First-principles data

formula; space group; functional; crystallographic density Dx [g/cm^3]; signed distance to the hull of all other phases (positive above) [meV atom⁻¹]; cohesive energy of the solid [eV/atom]; N(EF) [per eV per atom]
InSnSiN3; P3m1; r2SCAN+rVV10; 6.11; 269; 4.53; 0.06